## c-BN, magnesium-vacancy pair (Mg_B–V_N), charge -2, atom: B with 1 N at 1.55 Å, 2 B at 1.86 to 1.87 Å and 1 Mg at 2.03 Å, 1.0 Å from the defect
HSE06 ΔSCF on r2SCAN geometries results
remark: such values missed their lab check, which had only other elements; the ground state's spin is unsure
B 1s core-level binding energy shift from the defect-free crystal: -2.75 eV

## rock salt MgO, boron-lithium pair (B_Mg–Li_Mg), charge 0, atom: B with 3 O at 1.40 to 1.43 Å, 2 Mg at 2.41 Å and 1 Li at 2.43 Å, part of the defect
PBEsol ΔSCF on r2SCAN geometries results
remark: such values missed their lab check, which had only other elements
B 1s XPS chemical shift vs. B on the Mg site (q = +1): -0.61 eV